Computed values

r2SCAN gives CsRb2CrF6 (Fm-3m) (remark: doubtful: the cell and its end members may not have kept one structure) an energy of mixing from Rb3CrF6 and Cs3CrF6 in the Fm-3m structure of 50.39 meV/atom.
r2SCAN+rVV10 gives CrRbCs2F6 (No. 225) (remark: doubtful: the cell and its end members may not have kept one structure) an energy of mixing from Rb3CrF6 and Cs3CrF6 in the Fm-3m structure of -40.27 meV/atom.